Simulation summary

| compound | case | method | remark | bond-averaged H-Si ICOHP for added H atoms with Si coordination number 1 [eV] | mean BO(H–Si) by ICOBI, added H bonded to 1 Si |
|---|---|---|---|---|---|
| Si(111)(2×2) + 15.6 H/nm², adsorbed on the bare adatom–rest-atom surface | lateral cell area of 1.53 nm² | r²SCAN+rVV10 | a rebuilt layer, which a real surface needn't reach; from a provisional projection | -6.04 | 0.95 |